Computed values

| crystal | system | method | remark | result |
|---|---|---|---|---|
| bare TiN(100) | reaction [C6H6N]* + InMe3 → Me* + [C6H6N]InMe2 (InMe3 = trimethylindium) at a full inhibitor layer of aniline (bound by aniline → C6H6N* + ½ H2; 4.5 per nm²), 1.78 nm² cell | r²SCAN+rVV10 | not checked against measurements | reaction energy (from the separated reactants to the separated products) 1.85 eV |
| hydroxylated h-La$_{2}$O$_{3}$(0001) with 10.0 OH nm⁻² | reaction [C6H6N]* + MoO2Cl2 → Cl* + [C6H6N]MoO2Cl at a full inhibitor layer of aniline (bound by aniline + OH* → C6H6N* + H2O; 3.3 per nm²), A = 1.20 nm² per cell | optB88-vdW//r²SCAN+rVV10 | not checked against measurements; from a constrained structure, not a true saddle; the constraint may raise the top; the slab has a lower form; the surface has many forms, and lower ones may exist | transition-state energy (relative to the separated reactants) -0.36 eV; activation barrier (from the adsorbed state) 0.53 eV |
| clean Cu(111) | AlCl3 adsorbed on a full inhibitor layer of aniline (bound by aniline → C6H6N* + ½ H2; 5.4 per nm²), A = 1.48 nm² per cell | transition-state theory on rev-vdW-DF2//r²SCAN+rVV10 | not checked against measurements; with estimated vibrations | Arrhenius activation energy of molecular desorption (250 °C) 0.61 eV; log10 of the rate constant of molecular desorption in s⁻¹ (150 °C) 9.2; log10 of the rate constant of molecular desorption in s⁻¹ (250 °C) 10.6; log10 of the rate constant of molecular desorption in s⁻¹ (350 °C) 11.5 |
| clean W(110) | HfI4 adsorbed on a full inhibitor layer of butanethiol (bound by BuSH → C4H9S* + ½ H2; 6.1 per nm²), less one molecule per cell,, A = 1.48 nm² per cell | r²SCAN+rVV10 | the reference layer relaxed to a lower form | shortest distance from the molecule's I to an inhibitor's H 3.11 Å; height of the precursor's Hf above the undisturbed layer's top heavy atom 3.0 Å; net Bader charge of the adsorbed molecule -0.13 e |
| amorphous HfO$_{2}$ with 6.7 OH/nm² | reaction O-H* + GaMe3 → O-GaMe2* + CH4 (GaMe3 = trimethylgallium) at a full inhibitor layer of butanethiol (bound by BuSH + OH* → C4H9S* + H2O; 3.3 per nm²), A = 1.19 nm² per cell | optB88-vdW//r²SCAN+rVV10 | not checked against measurements; one patch of a glass that a learned potential made | transition-state energy (relative to the separated reactants) 0.22 eV; activation barrier (from the adsorbed state) 1.25 eV; shift of the transition-state energy by the inhibitor (inhibited less uninhibited surface, each at its best site) 0.74 eV; reaction energy (from the separated reactants to the adsorbed products) -1.06 eV; reaction energy (from the separated reactants to the separated products) -0.77 eV |
| clean Co(0001) | reaction Ru(EtCp)(dmpd) → C14H19Ru* + H* (by C-H scission; Ru(EtCp)(dmpd) = (2,4-dimethylpentadienyl)(ethylcyclopentadienyl)ruthenium), A = 0.84 nm² per cell | rev-vdW-DF2//r²SCAN+rVV10 | r2SCAN+rVV10 missed its lab check on barriers; crowded by its periodic images; the saddle may be that of another motion | transition-state energy (relative to the separated reactants) -0.41 eV |
| amorphous MoO3 with 4.1 OH per nm² (a model of molybdenum's native oxide), carrying the product of Ru(PhEt)(Et-chd) → Ru(PhEt)* + Et-chd | reaction Ru(PhEt)* + H2 → RuH(PhEt)* + H* (with that H on an atom that held the fragment), A = 1.46 nm² per cell | r²SCAN+rVV10 | not checked against measurements; a lower path may exist; from a constrained structure, not a true saddle; one patch of a glass that a learned potential made; the precursor's own reaction is doubtful | transition-state energy (relative to the separated reactants) 0.77 eV |
| clean Mo(110) | reaction [C4H9S]* + Al(iBu)3 → iBu* + [C4H9S]Al(iBu)2 (Al(iBu)3 = triisobutylaluminium) at a full inhibitor layer of butanethiol (bound by BuSH → C4H9S* + ½ H2; 5.9 per nm²), 1.54 nm² supercell, gas pressure 10 Pa | transition-state theory on rev-vdW-DF2//r²SCAN+rVV10 | not checked against measurements; an inhibitor lifts off the surface, over an unknown barrier; from a constrained structure, not a true saddle; the final products' energy is unknown; with estimated vibrations | log10 of the net rate per site in s⁻¹, ignoring competing reactions (150 °C) -72.0; log10 of the net rate per site in s⁻¹, ignoring competing reactions (250 °C) -58.9; log10 of the net rate per site in s⁻¹, ignoring competing reactions (350 °C) -50.0 |
| H-covered Si$_{0.5}$Ge$_{0.5}$(100)-(2×1) in which both atoms of every dimer carry one H each | reaction Ru(dmbd)(CO)3 → Ru(dmbd)(CO)2* + CO (Ru(dmbd)(CO)3 = tricarbonyl(2,3-dimethylbutadiene)ruthenium), 1.22 nm² supercell, gas pressure 10 Pa | transition-state theory on rev-vdW-DF2//r²SCAN+rVV10 | this method missed its lab check on sticking probabilities; one random arrangement of the alloy; with estimated vibrations | Arrhenius activation energy of the reaction from the adsorbed state (250 °C) 1.53 eV; log10 of the rate constant of the reaction from the adsorbed state in s⁻¹ (250 °C) -1.0; log10 of the reverse rate constant in s⁻¹ (250 °C) 5.6; log10 of the reaction probability per collision (250 °C) -15.0 |
| (0001) facet of wurtzite-type ZnO bearing 5.6 bridging hydroxyl (OH) groups per square nanometer | reaction HfCl4 → HfCl3* + Cl* at a full inhibitor layer of (dimethylamino)trimethylsilane (bound by SiMe3(NMe2) + H* → SiC3H9* + C2H7N; 2.8 per nm²), A = 1.44 nm² per cell | HSE06-D3(BJ)//r²SCAN+rVV10 | not checked against measurements; the polar slab has an unscreened field | transition-state energy (relative to the separated reactants) 0.58 eV; activation barrier (from the adsorbed state) 1.01 eV |
| α-cristobalite SiO2(101) with 4.9 OCH3 per nm² | reaction OMe* + MoCl5 → Cl* + MoCl4(OMe), 1.63 nm² cell | r²SCAN+rVV10 | not checked against measurements | reaction energy (from the separated reactants to the adsorbed products) -0.69 eV; reaction energy (from the separated reactants to the separated products) -0.02 eV; desorption energy of the gaseous product 0.68 eV |
| clean Ru(0001) | HfCl4 adsorbed on a full inhibitor layer of (dimethylamino)dimethyl(3,3,3-trifluoropropyl)silane (bound by SiMe2(C2H4CF3)(NMe2) → SiC7H15NF3* + ½ H2; 1.9 per nm²), less one molecule per cell,, A = 1.57 nm² per cell | transition-state theory on rev-vdW-DF2//r²SCAN+rVV10 | not checked against measurements; with estimated vibrations | Arrhenius activation energy of molecular desorption (250 °C) 2.62 eV; log10 of the rate constant of molecular desorption in s⁻¹ (150 °C) -13.6; log10 of the rate constant of molecular desorption in s⁻¹ (250 °C) -7.6; log10 of the rate constant of molecular desorption in s⁻¹ (350 °C) -3.6 |
| amorphous Ta$_{2}$O$_{5}$ surface with an OH density of 4.7 nm⁻² and chemisorbed O-MoO$_{2}$(acac)* formed when MoO$_{2}$(acac)2 reacts at O-H* and releases Hacac | H2 adsorbed, A = 1.27 nm² per cell | transition-state theory on optB88-vdW//r²SCAN+rVV10 | not checked against measurements; one patch of a glass that a learned potential made; the precursor's own reaction is doubtful; the reference surface relaxed to a lower form; the slab has a lower form | Arrhenius activation energy of molecular desorption (250 °C) 0.04 eV; log10 of the rate constant of molecular desorption in s⁻¹ (150 °C) 12.7; log10 of the rate constant of molecular desorption in s⁻¹ (250 °C) 12.8; log10 of the rate constant of molecular desorption in s⁻¹ (350 °C) 12.9; log10 of the rate constant of molecular desorption in s⁻¹ (450 °C) 12.9 |
| bare a-Al$_{2}$O$_{3}$ | reaction [C6H5N]H* + Ru(EtCp)2 → [C6H5N]Ru(EtCp)* + EtCpH (Ru(EtCp)2 = bis(ethylcyclopentadienyl)ruthenium) at a full inhibitor layer of aniline (bound by aniline → C6H6N* + H*; 2.7 per nm²), less one molecule per cell,, 1.11 nm² supercell, gas pressure 10 Pa | transition-state theory on r²SCAN+rVV10 | not checked against measurements; crowded by its periodic images; one patch of a glass that a learned potential made; with estimated vibrations | log10 of the net rate per site in s⁻¹, ignoring competing reactions (150 °C) -30.2; log10 of the net rate per site in s⁻¹, ignoring competing reactions (250 °C) -24.3; log10 of the net rate per site in s⁻¹, ignoring competing reactions (350 °C) -20.5 |
| OH-terminated wz-CoO(0001), 5.7 bridge-bonded OH per nm², a model for cobalt's native oxide | reaction C2H5O* + H2 → EtOH + H* at a full inhibitor layer of ethanol (bound by EtOH + OH* → C2H5O* + H2O; 5.7 per nm²), A = 1.40 nm² per cell | r²SCAN+rVV10 | this method missed its lab check on layers' densities and losses; includes a rearrangement of the surface; the reference surface relaxed to a lower form | activation barrier (from the adsorbed state) 0.58 eV |
| uncovered cubic TaN(100) in a distorted form | reaction Ru(chd)(CO)3 → RuC9H8O3* (in which its C bonds to the surface's N; Ru(chd)(CO)3 = tricarbonyl(1,3-cyclohexadiene)ruthenium), A = 1.54 nm² per cell | r²SCAN+rVV10 | a structure isn't fully relaxed; the ideal slab's distortion is peculiar to this cell | length of the new C-N bond in the product 1.43 Å |